In3AlSe6 in Cm, Zr substitutional on In (ZrIn) (4-fold site), 1 in 12 by r2SCAN+rVV10 (remark: doubtful) -> net magnetic moment of the simulation cell (spin only) 0.413 μ_B, highest spin moment of any atom 0.070 μ_B
Au3Ag4In5 in Cm by DFT (r2SCAN) -> a 9.519 Å, lattice constant b 5.688 Å, cell length c 9.557 Å
ZnGaAlSe3Te in P1, neutral Se vacancy (site 1 of 3), 35-atom cell, from the pure elements by DFT-PBEsol -> defect formation energy 2.73 eV
BaTi4S8 in R-3m by hybrid DFT (HSE06) -> density of electronic states g(E) within roughly 0.4 eV on either side of the Fermi level 0.383 states/eV per atom, GH 27.90 GPa, E_Hill 69.49 GPa, c11 121.6 GPa, c12 26.01 GPa, c13 17.88 GPa
Sc6CuTe2 in P-62m, I substituting for Te, 1 in 6 by DFT-PBEsol -> substitution energy 0.92 eV
PtPd3 in P-6m2 by TASK -> calculated bandgap 0.00 eV
As14Au2Te19 in P1, middle pair by optB88-vdW (remark: doubtful: it includes the strain energy of another functional's geometry) -> pair interaction energy (negative = attractive) -0.325 eV
Zn2GeTe4 in I-42m, (101) surface, 10.6 Å film by hybrid DFT (HSE06) -> ionization energy 5.71 eV
HgZnSeTe in Pmn21, (100) surface, 6.4 Å film by DFT-PBEsol -> electron affinity χ 4.03 eV
La4InGa2 (10-11) surface in R-3m, 4.5 Å film by hybrid DFT (HSE06) -> calculated bandgap 0.00 eV
Co4PdNi in Amm2 by hybrid DFT (HSE06) (remark: doubtful: it includes the strain energy of another functional's geometry) -> heat of formation -0.01 eV/atom
ScMo3Fe8 in P3m1, neutral Mo-site vacancy (VMo) (next to 12 Fe and 4 Mo), 36-atom cell, from the pure elements by DFT (r2SCAN) (remark: doubtful) -> defect formation energy 3.34 eV
delta-Al3Ni2 in P-3m1, Pd substitutional on Al (PdAl) (6-fold site), 1 in 18 by DFT-PBEsol -> density of electronic states g(E) within roughly 0.4 eV on either side of the Fermi level 0.378 states/eV per atom
Ba3SiI2 in Fddd by DFT (r2SCAN) -> heat of formation -1.43 eV/atom
YMnRuC2 in I-4m2, Mo substitutional on Ru (MoRu), 1 in 5 by DFT-PBEsol -> density of electronic states g(E) within roughly 0.4 eV on either side of the Fermi level 0.647 states/eV per atom, spin polarisation in the vicinity of the Fermi level -11.03 %, net magnetic moment of the simulation cell (spin only) 4.075 μ_B, highest spin moment of any atom 0.892 μ_B
Cu3FeSe4 in P-43m, neutral Fe-site vacancy (VFe), 32-atom cell by DFT-PBEsol -> density of electronic states g(E) within roughly 0.4 eV on either side of the Fermi level 0.610 states/eV per atom, spin polarisation in the vicinity of the Fermi level 25.51 %, net magnetic moment of the simulation cell (spin only) 7.736 μ_B, highest spin moment of any atom 2.419 μ_B